Simulation summary

formula; case; theory; remark; Bader charge on the reacting Al atom in the transition state [e]; Bader charge on the reacting O atom in the transition state [e]; Bader charge on the reacting C atom in the transition state [e]; Bader charge on the reacting H atom in the transition state [e]
amorphous Al2O3 with 7.2 OH/nm²; "reaction BuCCH → C6H9* + H* (by C-H scission; BuCCH = 1-hexyne), supercell area of 1.11 nm²"; r²SCAN+rVV10; "one patch of a glass that a learned potential made; the slab has a lower form"; 2.59; -1.58; -0.22; 0.51